orthorhombic Ti₃PtC (Cmcm, no. 63); r2SCAN; volumetric mass density: 8.25 g/cm3; E_compound − E_competing phases: 34 meV atom⁻¹; cohesive energy: 6.37 eV atom⁻¹; density of states at the Fermi energy: 0.49 per eV per atom
hcp Tm; r2SCAN+rVV10; volumetric mass density: 9.27 g/cm3; density of states at the Fermi energy: 0.85 per eV per atom [measured: density 9.32 g/cm³ (hcp, 298 K)]
orthorhombic Ca₂NiPd₂ (Immm, no. 71); r2SCAN; volumetric mass density: 5.83 g/cm3; E_compound − E_competing phases: 40 meV atom⁻¹; cohesive energy: 3.90 eV atom⁻¹; density of states at the Fermi energy: 0.37 per eV per atom
monoclinic Ca₅CdO₆ (C2/m, no. 12); r2SCAN; volumetric mass density: 4.15 g/cm3; E_compound − E_competing phases: 0 meV atom⁻¹; cohesive energy: 5.28 eV atom⁻¹
TiGeTe6 (C2/m); r2SCAN+rVV10; volumetric mass density: 6.18 g/cm3; E_compound − E_competing phases: -13 meV atom⁻¹; cohesive energy: 3.34 eV atom⁻¹ [measured: TiGeTe6 (monoclinic): density 6.39 g/cm³ (single crystal, 113 K, X-ray density)]
orthorhombic RuSb (Pnma, no. 62); r2SCAN; volumetric mass density: 10.00 g/cm3; E_compound − E_competing phases: 65 meV atom⁻¹; cohesive energy: 4.57 eV atom⁻¹; density of states at the Fermi energy: 0.94 per eV per atom
tetragonal In₂GeS (I4̄2d, no. 122); r2SCAN+rVV10; volumetric mass density: 5.07 g/cm3; E_compound − E_competing phases: 33 meV atom⁻¹; cohesive energy: 3.43 eV atom⁻¹
orthorhombic Zn₂AlO₂N (Cmc2₁, no. 36); r2SCAN; volumetric mass density: 4.99 g/cm3; E_compound − E_competing phases: 11 meV atom⁻¹; cohesive energy: 4.51 eV atom⁻¹
PrTiN2 (Pmmn); r2SCAN; volumetric mass density: 6.57 g/cm3; E_compound − E_competing phases: 46 meV atom⁻¹; density of states at the Fermi energy: 0.37 per eV per atom
tetragonal Pt₅ZnP (P4/mmm, no. 123); r2SCAN; volumetric mass density: 16.96 g/cm3; E_compound − E_competing phases: -44 meV atom⁻¹; cohesive energy: 5.20 eV atom⁻¹; density of states at the Fermi energy: 0.40 per eV per atom
orthorhombic Mg₂ZnGa₃ (Cmcm, no. 63); r2SCAN; volumetric mass density: 5.00 g/cm3; E_compound − E_competing phases: 81 meV atom⁻¹; cohesive energy: 2.31 eV atom⁻¹; density of states at the Fermi energy: 0.30 per eV per atom
monoclinic GeSiSe₃ (C2/m, no. 12); r2SCAN+D4; volumetric mass density: 4.40 g/cm3; E_compound − E_competing phases: 59 meV atom⁻¹